First-principles data

Compound	Space group	Method	Remark	E_surf [J/m2]
Ga₂CaP₂ (20-21)	P6₃/mmc	r²SCAN+rVV10	may be polar	1.09